Calculated properties

Ir6Sn5B2 [P-62m]; r²SCAN; average QTAIM atomic volume of Ir: 19.2 Å^3; average QTAIM atomic volume of Sn: 17.4 Å^3; average QTAIM atomic volume of B: 6.1 Å^3
AgSn2Sr2 [C2/m]; r²SCAN; average QTAIM atomic volume of Sr: 21.6 Å^3; average QTAIM atomic volume of Ag: 28.4 Å^3; average QTAIM atomic volume of Sn: 40.3 Å^3
Cu10SrY [Pmmm]; r²SCAN; average QTAIM atomic volume of Sr: 17.4 Å^3; average QTAIM atomic volume of Y: 15.2 Å^3; average QTAIM atomic volume of Cu: 14.8 Å^3
NO3Sr2Tc [Cmcm]; r²SCAN; average QTAIM atomic volume of Sr: 16.3 Å^3; average QTAIM atomic volume of Tc: 9.9 Å^3; average QTAIM atomic volume of O: 14.3 Å^3; average QTAIM atomic volume of N: 11.4 Å^3
AgSe4SnTe [Imma]; r2SCAN+rVV10; average QTAIM atomic volume of Ag: 23.2 Å^3; average QTAIM atomic volume of Sn: 19.0 Å^3; average QTAIM atomic volume of Te: 23.7 Å^3; average QTAIM atomic volume of Se: 30.5 Å^3
La5Co4 [C2/m]; r²SCAN; average QTAIM atomic volume of La: 27.7 Å^3; average QTAIM atomic volume of Co: 22.8 Å^3
AgSn2Te4 [R-3m]; r2SCAN+rVV10; average QTAIM atomic volume of Ag: 19.9 Å^3; average QTAIM atomic volume of Sn: 22.2 Å^3; average QTAIM atomic volume of Te: 35.5 Å^3
Ca3Si4Sr5 [Pm]; r²SCAN; average QTAIM atomic volume of Sr: 22.9 Å^3; average QTAIM atomic volume of Ca: 16.4 Å^3; average QTAIM atomic volume of Si: 52.2 Å^3
Ir6Sc5Ta [Immm]; r²SCAN; average QTAIM atomic volume of Sc: 9.5 Å^3; average QTAIM atomic volume of Ta: 12.4 Å^3; average QTAIM atomic volume of Ir: 23.2 Å^3
MoO6V2 [P42/mnm]; r2SCAN+U; average QTAIM atomic volume of V: 7.2 Å^3; average QTAIM atomic volume of Mo: 9.7 Å^3; average QTAIM atomic volume of O: 11.6 Å^3
C10H8Br2N2Pd [C2/c]; r2SCAN+rVV10; average QTAIM atomic volume of N: 11.5 Å^3; average QTAIM atomic volume of H: 6.0 Å^3; average QTAIM atomic volume of Pd: 18.2 Å^3; average QTAIM atomic volume of C: 10.0 Å^3; average QTAIM atomic volume of Br: 37.4 Å^3
Ca2PdPt4Si3 [P-4m2]; r²SCAN; average QTAIM atomic volume of Ca: 12.7 Å^3; average QTAIM atomic volume of Pd: 17.9 Å^3; average QTAIM atomic volume of Pt: 23.9 Å^3; average QTAIM atomic volume of Si: 12.6 Å^3
O10Se2Zn2 [P21/c]; r²SCAN; average QTAIM atomic volume of Zn: 11.0 Å^3; average QTAIM atomic volume of Se: 8.1 Å^3; average QTAIM atomic volume of O: 16.5 Å^3
Ge6Mn6Y [Immm]; r²SCAN; average QTAIM atomic volume of Y: 14.0 Å^3; average QTAIM atomic volume of Mn: 11.9 Å^3; average QTAIM atomic volume of Ge: 17.4 Å^3
Cl6NaRbTc [P-31c]; r2SCAN+rVV10; average QTAIM atomic volume of Rb: 28.8 Å^3; average QTAIM atomic volume of Na: 9.1 Å^3; average QTAIM atomic volume of Tc: 12.4 Å^3; average QTAIM atomic volume of Cl: 33.6 Å^3
As2C2Hf3Ta [P3m1]; r²SCAN; average QTAIM atomic volume of Hf: 12.4 Å^3; average QTAIM atomic volume of Ta: 12.9 Å^3; average QTAIM atomic volume of C: 14.1 Å^3; average QTAIM atomic volume of As: 22.1 Å^3
Cs3Rb2CeF9 [P-3m1]; r²SCAN; average QTAIM atomic volume of Cs: 40.3 Å^3; average QTAIM atomic volume of Rb: 24.8 Å^3; average QTAIM atomic volume of Ce: 15.8 Å^3; average QTAIM atomic volume of F: 19.2 Å^3
BaGa2MgPd [Imm2]; r²SCAN; average QTAIM atomic volume of Ba: 26.5 Å^3; average QTAIM atomic volume of Mg: 7.8 Å^3; average QTAIM atomic volume of Pd: 29.5 Å^3; average QTAIM atomic volume of Ga: 25.2 Å^3
Ga5InSr5 [P-6m2]; r²SCAN; average QTAIM atomic volume of Sr: 22.3 Å^3; average QTAIM atomic volume of In: 60.7 Å^3; average QTAIM atomic volume of Ga: 27.2 Å^3
CuOSbSe [Aem2]; r²SCAN; average QTAIM atomic volume of Cu: 13.8 Å^3; average QTAIM atomic volume of Sb: 19.3 Å^3; average QTAIM atomic volume of O: 13.3 Å^3; average QTAIM atomic volume of Se: 25.4 Å^3
Cu2O(SeO4) [C2/c]; r2SCAN+U; average QTAIM atomic volume of Cu: 9.8 Å^3; average QTAIM atomic volume of Se: 8.0 Å^3; average QTAIM atomic volume of O: 13.1 Å^3
F8Na3Pu2 [Cmmm]; r2SCAN+U; average QTAIM atomic volume of Na: 8.0 Å^3; average QTAIM atomic volume of Pu: 19.7 Å^3; average QTAIM atomic volume of F: 14.8 Å^3
Am7O12 [R-3]; r²SCAN; average QTAIM atomic volume of Am: 17.1 Å^3; average QTAIM atomic volume of O: 13.7 Å^3
GdK4Np3O12 [C2/m]; r2SCAN+U; average QTAIM atomic volume of K: 18.4 Å^3; average QTAIM atomic volume of Gd: 14.6 Å^3; average QTAIM atomic volume of Np: 14.3 Å^3; average QTAIM atomic volume of O: 15.3 Å^3
Br4InV [C2/m]; r2SCAN+U+rVV10; average QTAIM atomic volume of In: 21.6 Å^3; average QTAIM atomic volume of V: 12.1 Å^3; average QTAIM atomic volume of Br: 34.3 Å^3
BaIrO4Sr [I4mm]; r²SCAN; average QTAIM atomic volume of Ba: 22.1 Å^3; average QTAIM atomic volume of Sr: 16.7 Å^3; average QTAIM atomic volume of Ir: 11.7 Å^3; average QTAIM atomic volume of O: 12.9 Å^3
NbPd8 [I4/mmm]; r²SCAN; average QTAIM atomic volume of Nb: 12.2 Å^3; average QTAIM atomic volume of Pd: 15.4 Å^3
Si7Y4 [C2/m]; r²SCAN; average QTAIM atomic volume of Y: 16.1 Å^3; average QTAIM atomic volume of Si: 22.4 Å^3
AlNi14Si [P4/mmm]; r²SCAN; average QTAIM atomic volume of Ni: 11.0 Å^3; average QTAIM atomic volume of Al: 4.8 Å^3; average QTAIM atomic volume of Si: 11.0 Å^3
MnPO4 [C2/c]; r2SCAN+U; average QTAIM atomic volume of Mn: 8.2 Å^3; average QTAIM atomic volume of P: 2.8 Å^3; average QTAIM atomic volume of O: 13.8 Å^3
HfTi2AuC [P4/mmm]; r²SCAN; average QTAIM atomic volume of Hf: 13.2 Å^3; average QTAIM atomic volume of Ti: 10.4 Å^3; average QTAIM atomic volume of Au: 30.1 Å^3; average QTAIM atomic volume of C: 13.4 Å^3
La4S3Se [Pm-3m]; r2SCAN+rVV10; average QTAIM atomic volume of La: 22.8 Å^3; average QTAIM atomic volume of Se: 30.7 Å^3; average QTAIM atomic volume of S: 28.7 Å^3